CdPb₄S₄Se in R3m, no. 160 by mTASK -> harmonic mean of the directional hole effective masses 0.266 mₑ
Sr2CoVO6 in Fm-3m by vdW-DF3-opt2 (remark: without LO-TO splitting) -> highest phonon wavenumber at q = 0 (without LO–TO splitting) 768 cm-1
Sc₅Sb₄S in I4/mmm, no. 139 by r2SCAN -> unit-cell edge length a 4.087 Å, length of lattice vector c 28.70 Å, calculated density 5.153 g/cc, average nearest-neighbor distance 2.791 Å
Y2Si2O7 in Fd-3m by PBEsol (remark: without LO-TO splitting) -> highest phonon wavenumber at q = 0 (without LO–TO splitting) 758 cm-1
In₃AsSb₂ in P3̄m1, no. 164, +0.8% uniaxial strain along [0001] by r2SCAN -> average lateral strain -0.267 %
Pd₅Ag₂Se in I4mm, no. 107 by r2SCAN -> electronic density of states near the Fermi level (within about 0.2 eV) 0.422 states/eV per atom, isotropic shear modulus μ (Hill approximation) 25.40 GPa, Young's modulus E in the Hill approximation 71.35 GPa, C11 129.7 GPa, C12 118.6 GPa, C13 108.7 GPa
MgTaCo₂ in Fm3̄m, no. 225, on the lattice of MgZrCo2 by r²SCAN+SOC -> electronic density of states near the Fermi level (within about 0.2 eV) 0.390 states/eV per atom, largest local magnetic moment (spin contribution) 0.936 μB, magnitude of the largest atomic orbital magnetic moment 0.035 μB
Zr6CSb in R-3 by r2SCAN -> electronic density of states near the Fermi level (within about 0.2 eV) 0.520 states/eV per atom, isotropic shear modulus μ (Hill approximation) 56.03 GPa, Young's modulus E in the Hill approximation 144.0 GPa, C11 188.9 GPa, C12 66.77 GPa, C13 74.27 GPa